a single Al adatom at an A step (with a square microfacet), with Ta in every second site of its edge, of Al(111) by r2SCAN+rVV10 (remark: this method missed its lab check on barriers; a lower route may have been missed; a lower site may have been missed; the adatom is metastable, as it's lower once it enters or rearranges the surface; probably depends on the cell's size; the added element's arrangement is assumed) => Ea for step descent by hopping (initial state at the upper step edge) 0.200 eV